## Zr2ON2 in C2/m, temperature: 300
PET-MAD, anharmonic (SCPH), on a structure that the potential relaxed and DFT didn't results
lowest static phonon frequency in the supercell at 300 K (SCPH, machine-learned potential): 47 1/cm
static frequency of the softest cell-doubling mode at 300 K (SCPH, machine-learned potential): 47 1/cm
anharmonicity score σ^A with quantum zero-point fluctuations at 300 K from SCPH using an MLIP: 0.19
F_vib(300 K, SCPH, MLIP): 45.1 meV/atom
onset temperature of phonon stability (SCPH, ML potential): 0.0 K
anharmonicity measure σ^A at 300 K without zero-point motion (SCPH, machine-learned potential): 0.18